Calculated properties

compound  symmetry  case  method  remark  defect formation enthalpy ΔH_f [eV]
AsTe2Tl  R3m, No. 160  neutral Te antisite on the Tl site (TeTl), 28-atom cell, from the pure elements  r2SCAN+SOC  doubtful: it includes the strain energy of another functional's geometry  0.96
TiV4Mo3  P4/mmm  neutral Ti vacancy, 32-atom cell, from the pure elements  PBEsol  -  2.95
Pd9TiY2  P4/mmm, No. 123  neutral Pd vacancy (VPd) (site 4 of 4), 24-atom cell, from the pure elements  r2SCAN  -  1.82
Cr3GaV4  P4/mmm, No. 123  neutral Cr antisite on the Ga site (Cr(Ga)), 32-atom cell, from the pure elements  TM  doubtful: it includes the strain energy of another functional's geometry  0.60
MoPt3  I4/mmm, No. 139  neutral Pt vacancy (VPt) (site 2 of 2), 36-atom cell, Pt-rich  SevenNet-l3i5 (machine-learned potential)  -  1.61
Ba2SnBiO6  Fm-3m  neutral Ba vacancy, 40-atom cell, from the pure elements  TM  doubtful: it includes the strain energy of another functional's geometry  6.65
AsGeW  C2/m, No. 12  neutral Ge interstitial (Ge(i)), 36-atom cell, from the pure elements  SevenNet-l3i5+D3(BJ) (machine-learned potential)  -  2.52
PtRhV2  Cmmm, No. 65  neutral vanadium antisite on the Pt site, 32-atom cell, from the pure elements  optPBE-vdW  doubtful: it includes the strain energy of another functional's geometry  1.47